Simulation summary

- CaSn2Se3 in P-3m1: mBJ hole mass (harmonic mean over directions) 0.193 m_e
- 4H-SnSe2 in P63mc: MVS hole mass (harmonic mean over directions) 0.532 m_e
- In3GaTeSeS2 in Pm, 1 + 1 superlattice: PBEsol hole mass (harmonic mean over directions) 0.429 m_e
- Ti2Fe3As2 in R3m: r²SCAN hole mass (harmonic mean over directions) 0.675 m_e
- CaSn2S3 in P-3m1: PBEsol hole mass (harmonic mean over directions) 0.178 m_e, shear modulus (Hill average) 33.63 GPa, Young's modulus (Hill average) 85.31 GPa, elastic constant C11 101.6 GPa, elastic constant C12 33.14 GPa, elastic constant C13 47.40 GPa
- ZnSiAsP in P-4, SL with (m, n) = (2, 2): PBEsol hole mass (harmonic mean over directions) 0.232 m_e
- Sc2SeSF2 in P4mm, SL with (m, n) = (1, 1): HISS+SOC hole mass (harmonic mean over directions) 0.463 m_e
- ZnSe in P42/mnm: r²SCAN hole mass (harmonic mean over directions) 0.419 m_e; vs observed: ZnSe (zincblende, F-43m): hole mass 0.6 m_e (300 K)
- ordered Sn0.5Si0.5O2 in I-4m2: SCAN+rVV10 hole mass (harmonic mean over directions) 2.704 m_e
- 4H-SnS2 in P63mc: HSE06+D3 hole mass (harmonic mean over directions) 0.584 m_e
- ordered Zn0.5Cd0.5Se0.25Te0.75 in R3m, SL with (m, n) = (2, 2): HLE17 hole mass (harmonic mean over directions) 0.359 m_e
- ordered Sn0.5Ge0.5S0.5Te0.5 in R3m: r²SCAN (remark: doubtful) hole mass (harmonic mean over directions) 0.307 m_e
- TiO2 in I41/amd: PBEsol (remark: doubtful) hole mass (harmonic mean over directions) 1.281 m_e; vs observed: TiO2 (anatase, I41/amd): hole mass 0.8 m_e (298 K)
- AgGa3AsPSe2 in Pmm2, SL with (m, n) = (1, 1): HLE16 hole mass (harmonic mean over directions) 0.370 m_e
- Rb2Pt3Se2S2 in Fmm2, SL with (m, n) = (1, 1): PBEsol hole mass (harmonic mean over directions) 0.831 m_e, highest zone-centre vibration of the computed cell 348.6 cm⁻¹
- LaBr2I in P21/m: PBEsol hole mass (harmonic mean over directions) 0.778 m_e, shear modulus (Hill average) 15.30 GPa, Young's modulus (Hill average) 39.03 GPa, Poisson's ratio (Hill average) 0.276, longitudinal speed of sound in a polycrystal 3.014 km/s, transverse speed of sound in a polycrystal 1.677 km/s
- Ca2PN3 in Cmc21: r²SCAN+rVV10 hole mass (harmonic mean over directions) 1.689 m_e, median energy of the optical transitions 8.190 eV
- Ag2AlFeCl6I2 in P1, SL with (m, n) = (1, 1): r²SCAN (remark: doubtful) hole mass (harmonic mean over directions) 1.905 m_e
- MgCN2 in R-3m: PBEsol hole mass (harmonic mean over directions) 1.171 m_e
- Cs2CAs2 in C2/m: PBEsol (remark: doubtful) hole mass (harmonic mean over directions) 0.949 m_e
- ordered Ba0.5Ca0.5O2 in Cmmm, SL with (m, n) = (1, 1): PBEsol (remark: doubtful: two programs disagree under PBEsol) hole mass (harmonic mean over directions) 2.461 m_e
- LiNbRuPb in F-43m: r²SCAN hole mass (harmonic mean over directions) 0.600 m_e
- SrAsH in R3m: r²SCAN hole mass (harmonic mean over directions) 0.291 m_e, shear modulus (Hill average) 23.11 GPa, Young's modulus (Hill average) 57.30 GPa, elastic constant C11 68.46 GPa, elastic constant C12 24.13 GPa, elastic constant C13 22.08 GPa
- Cs2AuCuSe2 in C2/m: HSE06 (remark: doubtful) hole mass (harmonic mean over directions) 0.515 m_e
- LaCl2I in P21/m: HSE06 (remark: doubtful) hole mass (harmonic mean over directions) 1.731 m_e
- CsTbS2 in R-3m: HLE17 hole mass (harmonic mean over directions) 0.738 m_e, largest spin moment on one atom 5.503 μB
- BiSbO4 in I41/a: r²SCAN hole mass (harmonic mean over directions) 1.444 m_e
- SnPbSb2O4ICl in Cm, 2 + 2 superlattice: HSE06 (remark: doubtful) hole mass (harmonic mean over directions) 1.130 m_e
- ordered Cs0.5Rb0.5HTe in P21/m, SL with (m, n) = (2, 2): r²SCAN hole mass (harmonic mean over directions) 0.856 m_e
- FrKAg2Te2 in P-3m1: PBEsol hole mass (harmonic mean over directions) 0.105 m_e, shear modulus (Hill average) 15.40 GPa, Young's modulus (Hill average) 38.84 GPa, elastic constant C11 70.96 GPa, elastic constant C12 32.02 GPa, elastic constant C13 11.58 GPa
- CrWMn2O8 in Amm2, SL with (m, n) = (1, 1): r²SCAN (remark: doubtful) hole mass (harmonic mean over directions) 1.772 m_e
- Sc3InSe6 in R3: r²SCAN hole mass (harmonic mean over directions) 0.380 m_e